DFT results

Compound, Space group, Case, Theory, net magnetization [Bohr magnetons per atom]
FeCoPd4Ni10, "C2/m, monoclinic", -0.5% uniaxial strain along [010], HSE03, 0.93
C4H14Br2CoN2O6, "P2_1/c, monoclinic", on the lattice of C4H14Cl2CoN2O6, HISS, 0.10
Ti5Ru3, "Im-3m, cubic", -, LDA+SOC, 0.00
V5CuFe4, "P4/mmm, tetragonal", -, PBEsol, 0.10